Computed values

MgBe₂Se₃(010) surface [Cc], film 11.5 angstroms in thickness by HSE06 → conduction band minimum below the vacuum level 2.67 eV
Sr₂YCu₃O₆(101) surface [P4/mmm], film 10.7 angstroms in thickness by HSE06 (remark: doubtful) → E_vac − EF 3.75 eV
La4Y3AlO12 [P-1] by r2SCAN → mean bond length at the Al site for 6-fold coordination 1.997 Å
Zr₃Ti₄NiSi₈ [Pm], neutral Niᵢ, 32-atom supercell by r2SCAN (remark: doubtful: the average over energy may be far from the value at the Fermi level itself, and can even change the other way) → density of states within about 0.4 eV of the Fermi energy 0.417 states/eV per atom